Computed values

Q: What does r2SCAN meta-GGA give for double perovskite NaLa2TaO6 (+1.6% biaxial strain in the (100) plane)?
A: The longest distance from La to its first shell of neighbours is 2.874 Å and the strain normal to the (100) plane is -1.116 %.

Task: estimate the BLYP result for NiGaSe2 (Fdd2, orthorhombic).
Answer: calculated band gap 0.00 eV

Q: What does r2SCAN meta-GGA give for η-Cu2In (P63/mmc)?
A: The volume is 14.9 Å³ per atom.

Task: estimate the DFT-LDA result for CuScSe2 (P3m1, trigonal) (remark: doubtful: it includes the strain energy of another functional's geometry).
Answer: formation energy -1.12 eV per atom

Q: What does DFT (PBEsol) give for Na2MnSnSe4 (I-4, tetragonal)?
A: The lattice constant a is 6.831 Å, the lattice constant c is 9.643 Å, the density is 3.952 g/cm³ and the mean distance to the nearest neighbour is 2.589 Å.

Q: What does PET-MAD-S 1.6 (machine-learned potential) give for SrCaW2O8 (I-4, tetragonal)?
A: The shear modulus (Hill average) is 36.24 GPa, the Young's modulus (Hill average) is 94.84 GPa, the elastic constant C11 is 138.4 GPa, the elastic constant C12 is 68.31 GPa, the elastic constant C13 is 52.40 GPa and the elastic constant C33 is 123.5 GPa.

Task: estimate the r²SCAN+rVV10 result for WMo2Ni (R-3m, rhombohedral) (on the lattice of NbMo2Ni).
Answer: density of states within about 0.2 eV of the Fermi level 0.902 states/eV per atom and mean Fermi velocity 4.310 10⁵ m/s

Q: What does DFT (PBEsol) give for Mo4Pd4AgAu3 (C2, monoclinic)?
A: The density of states within about 0.4 eV of the Fermi level is 0.795 states/eV per atom.

Task: estimate the DFT-LDA result for Ni3Pt4Cu (P4/mmm, tetragonal) (+3% uniaxial strain along [001], other dimensions held).
Answer: energy relative to the unstrained cell 10.23 meV/atom and uniaxial stress, positive in tension 8.648 GPa

Q: What does DFT-LDA give for C26H8F4N4S2 (P21/c, monoclinic) (remark: doubtful: the gap is so narrow that the bands may be inverted)?
A: The hole mass (harmonic mean over directions) is 4.474 m_e.

Task: estimate the DFT-LDA result for UGe3 (Pm-3m, cubic).
Answer: density of states within about 0.4 eV of the Fermi level 1.114 states/eV per atom

Q: What does HSE12s give for cubic SrFeO3 (spins up-up-down)?
A: The largest spin moment on one atom is 3.811 μB.
Experimentally, SrFeO3 (cubic perovskite, Pm-3m) has an ordered moment of 2.7 μB (for Fe, 77 K, stoichiometric, helical order).

Q: What does DFT (PBEsol) give for Sr4AuZn3 (Pmm2, orthorhombic) (-3% biaxial strain in the (001) plane, other dimensions held)?
A: The density of states within about 0.2 eV of the Fermi level is 0.739 states/eV per atom and the mean in-plane stress, positive in tension is -2.424 GPa.

Task: estimate the DFT (PBEsol) result for BeCdSnGeP4 (I-4, tetragonal) (on the lattice of BeCdSnSiP4).
Answer: calculated smallest direct gap 0.930 eV

Task: estimate the evGW0@PBEsol result for LiIrS2 (P-3m1, trigonal).
Answer: calculated band gap 1.84 eV

Q: What does HSE06+D3(BJ) give for HfZr2STe5 (Cm, monoclinic) (-0.5% biaxial strain in the (001) plane)?
A: The density of states within about 0.2 eV of the Fermi level is 0.118 states/eV per atom.